DFT results

Within strained cells' levels (r2SCAN, without spin-orbit coupling), BaSiP2 (C2/c) is found to have a holes' deformation potential of 2.0 eV.

Ca3BN3 (P4/mmm) was studied in strained cells' levels (r2SCAN, without spin-orbit coupling), where its holes' deformation potential equals 2.9 eV.

Sr5As2P6 (C2/m) (temperature: 600, bands: hse06, carriers: holes, doping: 19) was studied in strained cells' levels (r2SCAN, without spin-orbit coupling), where its holes' deformation potential equals 2.1 eV.

Within strained cells' levels (r2SCAN, without spin-orbit coupling), Cd4GeSe6 (Cc) is found to have a holes' deformation potential of 1.4 eV.

Ag2InGaTe4 (I-4) was studied in strained cells' levels (r2SCAN, without spin-orbit coupling), where its holes' deformation potential equals 2.7 eV.

Within strained cells' levels (r2SCAN, without spin-orbit coupling), Cu2CdSiSe3S (Cm) is found to have a holes' deformation potential of 1.5 eV.

Na4ZnP2 (R-3m) was studied in strained cells' levels (r2SCAN, without spin-orbit coupling), where its holes' deformation potential equals 1.4 eV.

gallium dichloride (GaCl2) (Pnna) was studied in strained cells' levels (r2SCAN, without spin-orbit coupling), where its holes' deformation potential equals 4.1 eV.

Within strained cells' levels (r2SCAN, without spin-orbit coupling), ZrSnTe4 (Cmc21) is found to have a holes' deformation potential of 1.1 eV.

Cd5Te4S (R3m) was studied in strained cells' levels (r2SCAN, without spin-orbit coupling), where its holes' deformation potential equals 2.6 eV.

Within strained cells' levels (r2SCAN, without spin-orbit coupling), CdZn2Te3 (Imm2) (temperature: 900, bands: hse06, carriers: holes, doping: 19) is found to have a holes' deformation potential of 2.3 eV.

Within strained cells' levels (r2SCAN, without spin-orbit coupling), ZnAlPSe (R3m) is found to have a holes' deformation potential of 2.4 eV.

Within strained cells' levels (r2SCAN, without spin-orbit coupling), wurtz-stannite Ag2CdGeS4 is found to have a holes' deformation potential of 2.5 eV.

Within strained cells' levels (r2SCAN, without spin-orbit coupling), MgIn2GeN4 (Pmn21) (temperature: 300, bands: hse06, carriers: holes, doping: 19) is found to have a holes' deformation potential of 2.2 eV.

ordered ZnTe0.5Se0.5 (R3m) was studied in strained cells' levels (r2SCAN, without spin-orbit coupling), where its holes' deformation potential equals 3.1 eV.

Within strained cells' levels (r2SCAN, without spin-orbit coupling), Ba4TiO6 (R-3c) is found to have a holes' deformation potential of 1.9 eV.